Computed values

zinc-blende CSi, C-site B, 3C polytype, charge +1, spin 1, about C3v symmetry, nucleus: C with 4 Si at 1.88 to 1.89 Å, 6.16 Å from the atom with the most spin, mean of 6 alike by HSE06 (remark: the ground state is unsure) => principal ¹³C hyperfine coupling constant of smallest magnitude 0.35 MHz, principal ¹³C hyperfine coupling constant of intermediate magnitude 0.39 MHz, principal ¹³C hyperfine coupling constant of largest magnitude 3.64 MHz, part of the ¹³C hyperfine constant a_iso due to core-electron spin polarization -1.17 MHz